DFT results

When monoclinic CoFeLa₂O₆ [C2/m, No. 12] is calculated with PET-OMat-S (machine-learned potential), the isotropic aggregate VS is 2.991 km s⁻¹ and the Debye temperature from elastic wave velocities is 434.3 K.